DFT results

compound  symmetry  system  theory  remark  result  observed
MgCdSeS  P3m1, trigonal  -  DD-r2SCANH with spin-orbit coupling  -  difference between the lowest direct and fundamental band gaps (E_dir − Eg) in DD-r2SCANH 0.00 eV  -
CrZr23N12  Pmm2, orthorhombic  -  r²SCAN  -  atomic volume 15.9 Å^3/atom  -
fresnoite (Ba2TiSi2O8)  -  (110) slab  r²SCAN  a learned potential puts a cut that couldn't be used 0.13 J/m² lower  semilocal ionisation potential IP = E_vac − EV 6.62 eV; electron affinity Eea calculated with a semilocal XC functional 2.23 eV  -
In18TiMo2O36  P1, triclinic  -  r²SCAN  -  bulk modulus K 154 GPa  -
ordered Bi2Se1.5S1.5  Pmc21, orthorhombic  (010) slab  the study of adsorption in HSE06 (starting from r2SCAN+rVV10's structures)  at this coverage  HSE06 ΔE_ads(H) 0.70 eV  -
Sc3AsS  Pnma, orthorhombic  (101) slab  RPBE  -  ΔE_H (RPBE) -1.03 eV; *OH adsorption energy ΔE from RPBE -2.52 eV; RPBE ΔΔE_ads (H − OH) 1.49 eV  -
LaSb2  Cmce, orthorhombic  (201) slab  r2SCAN+rVV10  perhaps lowered by a distortion  E_surf 0.76 J m-2  -
ordered In0.5Al0.5Se  I4/mcm, tetragonal  -  r2SCAN+rVV10  -  bulk modulus K 38 GPa  -
Pd2TlPb3  Fmm2, orthorhombic  -  r²SCAN  -  bulk modulus K 71 GPa  -
Ag3Ni3TeO8  C2/m, monoclinic  -  r²SCAN  -  degree of elongation of the equilibrium particle shape 1.15; flatness of the Wulff polyhedron 1.04; area fraction of the dominant facet family in the Wulff shape 33 %; Wulff-averaged surface energy 0.89 J m-2; formation energy of a 5 nm nanoparticle -0.765 eV atom⁻¹; equilibrium crystal shape (ECS) sphericity Ψ 0.92  -
Ag8In7IrTe8Se8  C2  -  r2SCAN+rVV10  -  formation energy from the elements -0.31 eV atom⁻¹  -
Ti6CN2  P42/mnm, tetragonal  tungsten dissolved at low concentration  r²SCAN  -  tungsten heat of solution 1.09 eV; W solution enthalpy at saturation 1.17 eV; ΔV per W atom -1.1 Å³  -
CsGaH3  C2/m  -  r²SCAN  -  formation energy from the elements -0.29 eV atom⁻¹  -
Ti2Nb2C3  R-3m, rhombohedral  no spin  r²SCAN  -  atomic volume 12.0 Å^3/atom  -
LaZn3Ge  Cmcm  -  r²SCAN  -  theoretical density 7.05 g/cm³; energy relative to competing phases -4 meV/atom; atomisation energy per atom 2.98 eV atom⁻¹; DOS at the Fermi level 0.30 per eV per atom  -
In4PbBi3  I4/mcm  (213) surface  r²SCAN  on the In2Bi side of (213), O next to In and Pb, H to In  dissociation barrier of adsorbed H2O (r2SCAN) 1.14 eV; energy barrier for dissociating gaseous H2O on the surface (r²SCAN) 0.89 eV; adsorption energy ΔE_ads of H2O dissociated into neighboring fragments, calculated with r2SCAN 0.40 eV; energy of the H2O dissociation transition state with the r2SCAN functional 0.889 eV  -
tilasite (CaMg(AsO4)F)  -  (100) slab  G0W0 from r2SCAN, with the vacuum from r2SCAN  -  electron affinity χ of the lowest-energy surface from G_0W_0 1.89 eV; IP (G0W0, most stable surface) 9.67 eV  -
Ta24W7Co  Fmmm, orthorhombic  cobalt dissolved at low concentration  r²SCAN  -  dopant solution energy 0.09 eV; E_sol(dopant) at the solubility limit 0.63 eV; ΔV per solute atom -4.5 Å³; binding energy of the impurity-vacancy pair 0.41 eV  -
LuYO3  P63/mmc, hexagonal  -  r2SCAN0  -  calculated band gap 5.86 eV  -
AgV2O6  P-1, triclinic  (012) slab  r²SCAN  -  WF 7.01 eV  -
KZn4As2P  P4/mmm  -  r²SCAN  -  magnetic moment per atom 0.00 Bohr magnetons per atom  -
LaMg2Pd  Cmcm, orthorhombic  -  r²SCAN  -  mean energy for a set of vacant lattice sites 1.49 eV  -
LaYO2(O2)  Cm  Sb on O's site  the study of a defect (r2SCAN, against HSE06's band edges)  -  E_form (mid-gap Fermi level, growth conditions favoring the defect) 9.60 eV  -
Ba5P2O2  Ima2, orthorhombic  -  r²SCAN  -  theoretical density 4.62 g/cm³; energy relative to competing phases 10 meV/atom; atomisation energy per atom 4.43 eV atom⁻¹  -
MgHf2Ni9  R-3m, rhombohedral  -  r²SCAN  -  atomic volume 12.4 Å^3/atom  -
Na2AgGdBr6  P21/c, monoclinic  -  HSE06  -  calculated band gap 4.22 eV  -
Na2In2SiS6  Cc  -  HSE06  -  calculated band gap 3.48 eV  band gap 3.27 eV (monoclinic)
beta-WB  Cmcm  (111) surface  PET-MAD, on structures that it relaxed and DFT didn't  on (111), C next to B and W, O to W  dissociative adsorption barrier of gas-phase CO (MLIP, on MLIP-relaxed structures) 0.07 eV; dissociation barrier of adsorbed CO (MLIP, on MLIP-relaxed structures) 1.75 eV; transition-state energy ETS for dissociative adsorption of CO (ML force field for both relaxation and energies) 0.07 eV; machine-learned force field (MLFF) energy of side-by-side CO dissociation products at MLFF-optimized geometries -1.27 eV  -
Ac2Ge2Te  R-3m, rhombohedral  -  r2SCAN+rVV10  -  theoretical density 7.88 g/cm³; energy relative to competing phases -1 meV/atom; atomisation energy per atom 4.85 eV atom⁻¹; DOS at the Fermi level 0.37 per eV per atom  -
Cd4TeS3  I-42m  -  r²SCAN  -  electronic part of the relative permittivity at the r²SCAN level 6.08  -
orthorhombic CaBi2Nb2O9  -  -  HSE06  -  calculated Eg^dir 4.06 eV  band gap 3.46 eV (orthorhombic)
TiNb3C4  R-3m  -  r²SCAN  -  formation energy from the elements -0.74 eV atom⁻¹  -